Simulation summary

When the band of the C-H stretch of CH3 bonded to N (the higher in wavenumber of 2 such; 4 modes per cell) at the reacting site after the step O-SiMe3* + Sn(NMe2)4 → O-Sn(NMe2)3* + SiMe3(NMe2) (earlier: SiMe3(NMe2) binds at O-H and loses NMe2 as HNMe2) on SiO2(101) (α-cristobalite, 4.9 single silanols/nm²) (1.6 nm² cell) is calculated with r2SCAN+rVV10 (remark: the product may have lower forms), the average length of the stretching bonds is 1.097 Å and the bond-parallel Cartesian force constant k∥ between the two bonded atoms is 28.7 eV/Å².